Compound & Symmetry & System & Method & Result \\
\hline
Gd$_4$Ru$_6$O$_{19}$ & I23 & 155Gd Mössbauer spectrum & r²SCAN & Gd Mössbauer isomer shift with respect to a source in SmPd$_3$ 0.66 mm/s; Gd Mössbauer quadrupole coupling constant e²qQ 0.98 mm/s; electric field gradient V$_{zz}$ at Gd 2.22 ×10²¹ V/m²; gadolinium electric field gradient (EFG) asymmetry parameter 0.00 \\
Zr4Ir & I4/m & - & r²SCAN & shear modulus μ 46.6 GPa; elastic modulus (E) 123 GPa; ν 0.32; density 8.88 g/cm³; modulus of hydrostatic compression 115 GPa; A^U 0.44 \\
GeNbTe$_4$ & Cmc2$_1$ & - & r2SCAN+rVV10 & ΔH$_f$ -0.3 eV/atom \\
Ba$_2$VN$_3$ & Cmcm & - & r²SCAN & ΔH$_f$ -1.2 eV/atom \\
Sr$_3$Zn$_3$In$_2$ & Cmcm & - & r²SCAN & Zn 3d orbital occupancy per atom 10; zinc 3d band centre (filled states only, Fermi level at zero) -7.23 eV; In 5s orbital occupancy per atom 1.6; indium 5s band centre (filled states only, Fermi level at zero) -5.21 eV; In 5p orbital occupancy per atom 3.2; indium 5p band centre (filled states only, Fermi level at zero) -1.77 eV \\
Cu$_6$OF$_{11}$ & P1 & - & r²SCAN & DOS effective mass m$_d$* of the conduction band 4.6 mₑ; N$_c$ at 300 K 2.4e+20 per cm³; splitting between the lowest CB and the next like-spin CB 0.27 eV; energy offset to the CBM of the other spin channel 0.69 eV; hole mass 13 mₑ; hole DOS effective mass 8.4 mₑ \\
RbCu2H3Se2O10 & C2/m & - & r2SCAN+U & mean Bader basin volume V$_{Bader}$ of Rb 23.7 Å³; mean Bader basin volume V$_{Bader}$ of Cu 9.3 Å³; mean Bader basin volume V$_{Bader}$ of H 2.1 Å³; mean Bader basin volume V$_{Bader}$ of Se 8.2 Å³; mean Bader basin volume V$_{Bader}$ of O 15.0 Å³ \\
BaSn$_2$O$_3$ & Imma & - & r²SCAN & DOS effective mass m$_d$* of the conduction band 0.81 mₑ; N$_c$ at 300 K 1.8e+19 per cm³; energy distance from the lowest conduction band to the next 0.61 eV; hole mass 0.46 mₑ; hole DOS effective mass 0.84 mₑ; effective valence band density of states (300 K) 1.9e+19 per cm³ \\
LaCo$_2$Al$_5$ & Immm & - & r²SCAN & shear modulus μ 57.9 GPa; elastic modulus (E) 145 GPa; ν 0.25; density 4.81 g/cm³; modulus of hydrostatic compression 94.4 GPa; A^U 0.39 \\
GaTeSe$_2$ & P1 & - & r2SCAN+rVV10 & hole mass 22° off [1$\bar{1}$$\bar{1}$] 0.89 mₑ; m$_h$* (6° from a) 2.1 mₑ; effective hole mass at 11 degrees from the direction perpendicular to the a–c plane 3.0 mₑ \\
Ag$_2$CuInF$_6$ & P2$_1$/c & - & r²SCAN & ΔH$_f$ -1.8 eV/atom \\
Y$_2$Zn$_2$In & Cmmm & - & r²SCAN & lightness in the CIE L*a*b* color space 72; color coordinate a* 2; b* value -5; chroma (C*$_{ab}$) 5 \\